Calculated properties

- SrPtAgGa2 [P4/nmm, #129]: r2SCAN meta-GGA average QTAIM charge of Sr 1.43 e, average QTAIM charge of Pt -1.45 e, average QTAIM charge of Ag -0.50 e, average QTAIM charge of Ga 0.26 e
- Ag2Zn4Ga5 [C2/m, #12]: r2SCAN meta-GGA reflectivity at 450 nm 80 %, reflectivity at 550 nm 80 %, reflectivity at 633 nm 79 %, reflectivity at 650 nm 79 %
- NaCoNbSe3 [P21/m, #11]: r2SCAN meta-GGA average QTAIM charge of Na 0.87 e, average QTAIM charge of Co 0.35 e, average QTAIM charge of Nb 1.61 e, average QTAIM charge of Se -0.94 e
- Mg3In11 [Immm, #71]: r2SCAN meta-GGA DOS(E_F) 0.39 per eV per atom
- NbO(PO4) [Cc, #9]: r2SCAN meta-GGA ΔH_f -2.7 eV/atom
- MgZn7O8 [P3m1, #156]: r2SCAN meta-GGA zz component of the Mg electric-field-gradient tensor in its principal axis system 0.26 ×10²¹ V/m², EFG asymmetry (Mg) 0.00, magnitude of e²qQ/h at the Mg site 1.23 MHz, highest ν_NQR(Mg) 0.369 MHz
- SrPdP [P63/mmc, #194]: r2SCAN meta-GGA DOS(E_F) 0.46 per eV per atom
- LaAcIn2Se4 [P2/m, #10]: r2SCAN + spin-orbit coupling spin splitting ΔE_VB 0.00 meV, valence-band spin-splitting coefficient α 0.00 eV Å, energy separation of the spin-split conduction bands 0.00 meV, linear spin-splitting coefficient of the conduction band 0.00 eV Å
- Sc4Hf3Zr2 [P3m1, #156]: r2SCAN meta-GGA ΔH_f 0.0 eV/atom
- Mg2Ni2Ge3 [C2/m, #12]: r2SCAN meta-GGA magnitude of e²qQ/h at the Ni site 7.30 MHz, highest ν_NQR(Ni) 4.09 MHz
- Sc3NiCu2Zn3 [P-62m, #189]: r2SCAN meta-GGA zz component of the Sc electric-field-gradient tensor in its principal axis system 0.95 ×10²¹ V/m², EFG asymmetry (Sc) 0.90, magnitude of e²qQ/h at the Sc site 5.06 MHz, highest ν_NQR(Sc) 0.990 MHz, zz component of the Ni electric-field-gradient tensor in its principal axis system 0.44 ×10²¹ V/m², EFG asymmetry (Ni) 0.00
- Sr2VMoO6 [Fmm2]: r2SCAN+U m_e* along b 0.41 m_0, electron effective mass along a 3.5 m_0, electron effective mass along c 46 m_0